AuGaAl [F-43m]
functional: r²SCAN, from the optical spectrum
ω_p,intra: 8.00 eV

SrPd2Si2 [I4/mmm], wavelength: 800, thickness: 10
functional: PBEsol, from the optical spectrum
ω_p,intra: 5.31 eV

Hg3O [P-1]
functional: r²SCAN+rVV10, from the optical spectrum
ω_p,intra: 2.93 eV

YSeS [P4/nmm]
functional: r²SCAN, from the optical spectrum
ω_p,intra: 5.80 eV